MACE-MPA-0 (machine-learned potential) gives LaAg2Zn2 (space group I4/mmm, tetragonal) a bulk modulus of 58 GPa.